compound & system & theory & remark & net growth per cycle of copper at a deposition temperature of 100 °C [atoms/nm²] & net growth per cycle of copper at a deposition temperature of 200 °C [atoms/nm²] & net growth per cycle of copper at a deposition temperature of 300 °C [atoms/nm²] & net growth per cycle of copper at a deposition temperature of 400 °C [atoms/nm²] \\
\hline
thermal ALD of Cu on Cu(111) from Cu(hfac)(cod), then HCOOH & doses: 10 Pa for 2 s then 100 Pa for 10 s, with 5 s purges, cod: 1,5-cyclooctadiene, hfac: hexafluoroacetylacetonate & a mean-field microkinetic model on RPBE//rev-vdW-DF2 (worse than guessing on published processes) & this model missed its lab check; the precursor already loosens a ligand as it lands; the model has no sink for the precursor's carbon, so any that stays limits growth; no growth of Cu; that may be false, as this functional puts deposition too far uphill & 0.00 & 0.00 & 0.00 & 0.00 \\